First-principles data

1. ScAlN$_2$ (P4/mmm, tetragonal), pressurized to 1.5 GPa: HSE calculated band gap E$_g$ 1.81 eV
2. TaCo$_4$Al$_5$ (P4/mmm, tetragonal): mBEEF density of electronic states g(E) within roughly 0.2 eV on either side of the Fermi level 0.418 states/eV per atom
3. Cs$_2$Na$_2$HgAs$_2$ (R-3m, rhombohedral): BLYP+D3(BJ) minimum optical phonon frequency ω$_{min}$ at the Γ point (imaginary modes negative) 26.91 cm-1
4. CaRhNiSi$_2$ (I-4m2, tetragonal): AM05 density of electronic states g(E) within roughly 0.2 eV on either side of the Fermi level 0.558 states/eV per atom
5. Hf2TaWC4 (Cmmm): v2-sregTM density of electronic states g(E) within roughly 0.2 eV on either side of the Fermi level 0.298 states/eV per atom
6. Mo$_4$Se$_5$STe$_2$ (P1, triclinic): HSE06+D3(BJ) calculated band gap E$_g$ 1.02 eV
7. BaGaH$_5$ (P2$_1$, monoclinic): MACE-MPA-0+D3(BJ) (machine-learned potential) E$_{form}$ -0.36 eV atom⁻¹
8. CdHg$_4$S$_5$ (Imm2, orthorhombic): PET-OMat-S (machine-learned potential) E$_{form}$ -0.23 eV atom⁻¹
9. BeAg2SnTe4 (I-42m), +0.75% shear strain between [100] and [001]: GGA-PBEsol (remark: without LO-TO splitting) highest Γ-point phonon frequency 462 cm-1
10. HfTiCSi (Pmn2$_1$, orthorhombic): r²SCAN density of electronic states g(E) within roughly 0.2 eV on either side of the Fermi level 0.336 states/eV per atom
11. half-Heusler ScPdSb, (001) plane strained biaxially by +1%: PET-OMat-S (machine-learned potential) volume per atom 21.9 Å³ per atom
12. Hf2SSeTe2 (Pm, monoclinic): rVV10 minimum optical phonon frequency ω$_{min}$ at the Γ point (imaginary modes negative) 52.08 cm-1
13. hexagonal YSi$_2$: HSE minimum optical phonon frequency ω$_{min}$ at the Γ point (imaginary modes negative) 119.7 cm-1
14. Cd$_3$HgZn$_2$Te$_6$ (P3m1, trigonal): SevenNet-0+D3(BJ) (machine-learned potential) (remark: without LO-TO splitting) highest Γ-point phonon frequency 169 cm-1
15. CsLiNiF6 (P312), on the lattice of CsLiPdF6: HSE minimum optical phonon frequency ω$_{min}$ at the Γ point (imaginary modes negative) 41.68 cm-1
16. Pb$_2$ZnO$_2$Br$_2$ (C2/m, monoclinic): HSE calculated band gap E$_g$ 3.20 eV